First-principles data

orthorhombic ordered Si$_{1.5}$Ge$_{0.5}$C (space group C222, orthorhombic), point defect $\mathrm{Va_{C}}$ (q = 0) (site 2 of 3), periodic cell with 24 atoms by optB88-vdW => density of electronic states g(E) within roughly 0.4 eV on either side of the Fermi level 0.095 states/eV per atom
trigonal Al$_{6}$Ga$_{2}$N$_{7}$P (space group P3m1, trigonal), point defect $\mathrm{Va_{Al}}$ (q = 0) (site 5 of 6), periodic cell with 48 atoms by SG4 => density of electronic states g(E) within roughly 0.4 eV on either side of the Fermi level 0.071 states/eV per atom